crystal; system; functional; remark; result
parallel bilayer of PtSe2 on HfS2 midway between AbC AbC and AbC BcA stacking; atomic planes listed from the bottom, A/B/C for anions, layers strained to share one in-plane unit cell; HSE06-D3(BJ) on r2SCAN+rVV10 geometries; "not checked against measurements; sensitive to the layer spacing, which this method didn't relax"; energy relative to AbC AbC stacking 38.17 meV per unit cell
parallel bilayer of PtSe2 in AbC CaB stacking; stacking listed bottom to top, anions in uppercase; DFT-LDA; "not checked against measurements; rough, as the gap is nearly or fully closed"; "energy relative to AbC AbC stacking 176.43 meV per unit cell; interlayer spacing between the facing atomic planes 3.616 Å"